First-principles data

Task: estimate the r2SCAN+rVV10 result for tetragonal (P42/nmc) HfO2 with Zr on 75% of the cation sites (stress-free, one quasi-random Zr24Hf8O64 cell).
Answer: shortest edge of the pseudocubic cell 5.073 Å, middle edge of the pseudocubic cell 5.073 Å and longest edge of the pseudocubic cell 5.195 Å

Task: estimate the r2SCAN on HSE06 geometries result for a substitutional Cu impurity at the Si site (Cu_Si) in alpha-quartz SiO2 (charge -1, spin 1, about C2 symmetry, nucleus: O with 2 Si at 1.60 to 1.62 Å, 4.33 Å from the atom with the most spin, mean of 2 alike).
Answer: quadrupole coupling eQVzz/h of ¹⁷O -5.18 MHz and net spin on the atom (in its Voronoi cell) 0.010 electrons